Pd3InSb2 (space group P21/m)
functional: r2SCAN meta-GGA
interband imaginary permittivity ε″ at 3 eV: 13
interband imaginary permittivity ε″ at 5 eV: 7.6

BaAlSi (space group P63/mmc)
functional: r2SCAN meta-GGA
interband imaginary permittivity ε″ at 0.5 eV: 0.68
interband imaginary permittivity ε″ at 0.75 eV: 2.1
interband imaginary permittivity ε″ at 1 eV: 14
interband imaginary permittivity ε″ at 1.25 eV: 11
interband imaginary permittivity ε″ at 1.5 eV: 5.4
interband imaginary permittivity ε″ at 2 eV: 10

ZrVCo (space group Imma)
functional: r2SCAN meta-GGA
interband imaginary permittivity ε″ at 3 eV: 20
interband imaginary permittivity ε″ at 5 eV: 9.7

Ca2AgGa (space group Fm-3m)
functional: r2SCAN meta-GGA
interband imaginary permittivity ε″ at 3 eV: 7.2
interband imaginary permittivity ε″ at 5 eV: 5.5

Y3Pd3Cu (space group Imm2)
functional: r2SCAN meta-GGA
interband imaginary permittivity ε″ at 3 eV: 12
interband imaginary permittivity ε″ at 5 eV: 5.9

LaMgGa3 (space group I-4m2)
functional: r2SCAN meta-GGA
interband imaginary permittivity ε″ at 3 eV: 20
interband imaginary permittivity ε″ at 5 eV: 6.8

BaAu4Sn (space group C2/m)
functional: r2SCAN meta-GGA
interband imaginary permittivity ε″ at 0.5 eV: 70
interband imaginary permittivity ε″ at 0.75 eV: 53
interband imaginary permittivity ε″ at 1 eV: 37
interband imaginary permittivity ε″ at 1.25 eV: 32
interband imaginary permittivity ε″ at 1.5 eV: 27
interband imaginary permittivity ε″ at 2 eV: 17

Mg2ZrPt (space group Cmcm)
functional: r2SCAN meta-GGA
interband imaginary permittivity ε″ at 3 eV: 11
interband imaginary permittivity ε″ at 5 eV: 7.6